Within DFT-r2SCAN, a-Co74Zr14Fe12 (at.%) (remark: a learned potential made the glass) is found to have a density of 8.342 g/cm³, a mean coordination of 12.5, a mean bond length of 2.618 Å and a formation energy of -0.0155 eV/atom.

Within r2SCAN+rVV10, non-crystalline (HfO2)0.582(Y2O3)0.27(Al2O3)0.149 (remark: a learned potential made the glass) is found to have a density of 6.833 g/cm³, a Young's modulus of 140 GPa, a mean coordination of the cations of 6.16, a mean bond length of 2.148 Å and a formation energy of -3.70 eV/atom.

Within r2SCAN+rVV10, non-crystalline (TiO2)0.758(Ta2O5)0.242 (remark: a learned potential made the glass) is found to have a density of 5.712 g/cm³, a Young's modulus of 107 GPa, a mean coordination of the cations of 5.69, a mean bond length of 1.952 Å and a formation energy of -3.17 eV/atom.

non-crystalline In8As27Se65 (at.%) was studied in r2SCAN+rVV10 (remark: a learned potential made the glass), where its density equals 4.615 g/cm³, its Young's modulus equals 17.2 GPa, its mean coordination equals 2.59, its mean bond length equals 2.492 Å and its formation energy equals -0.122 eV/atom.

non-crystalline Ag25Se75 (at.%) was studied in r2SCAN+rVV10 (remark: a learned potential made the glass), where its density equals 5.717 g/cm³, its Young's modulus equals 26.0 GPa, its mean coordination equals 3.52, its mean bond length equals 2.606 Å and its formation energy equals 0.0498 eV/atom.

Within r2SCAN+rVV10, non-crystalline As47Te37Se16 (at.%) (remark: a learned potential made the glass) is found to have a density of 5.111 g/cm³, a Young's modulus of 18.7 GPa, a mean coordination of 2.50, a mean bond length of 2.572 Å and a formation energy of 0.0775 eV/atom.

Within r2SCAN+rVV10, non-crystalline (SiO2)0.91(CaO)0.09 (remark: a learned potential made the glass) is found to have a density of 2.338 g/cm³, a Young's modulus of 70.3 GPa, a mean coordination of the cations of 4.15, a mean bond length of 1.716 Å and a formation energy of -3.01 eV/atom.

Within r2SCAN+rVV10, non-crystalline (In2O3)0.342(ZnO)0.389(SnO2)0.268 (remark: a learned potential made the glass) is found to have a density of 6.457 g/cm³, a Young's modulus of 107 GPa, a mean coordination of the cations of 5.19, a mean bond length of 2.097 Å and a formation energy of -1.71 eV/atom.

Within r2SCAN+rVV10, amorphous Zr57Hf43 oxynitride with 39% N (remark: a learned potential made the glass) is found to have a density of 7.486 g/cm³, a Young's modulus of 153 GPa, a mean coordination of the cations of 6.04, a mean bond length of 2.148 Å and a formation energy of -2.87 eV/atom.

Within DFT-r2SCAN, a-Fe79P21 (at.%) (remark: a learned potential made the glass) is found to have a density of 7.109 g/cm³, a mean coordination of 12.2, a mean bond length of 2.566 Å and a formation energy of -0.113 eV/atom.

non-crystalline (Al2O3)0.29(TiO2)0.374(HfO2)0.219(ZrO2)0.116 was studied in r2SCAN+rVV10 (remark: a learned potential made the glass), where its density equals 4.954 g/cm³, its Young's modulus equals 156 GPa, its mean coordination of the cations equals 5.50, its mean bond length equals 1.949 Å and its formation energy equals -3.38 eV/atom.

non-crystalline (La2O3)0.739(HfO2)0.261 was studied in r2SCAN+rVV10 (remark: a learned potential made the glass), where its density equals 6.588 g/cm³, its Young's modulus equals 81.2 GPa, its mean coordination of the cations equals 6.33, its mean bond length equals 2.404 Å and its formation energy equals -3.69 eV/atom.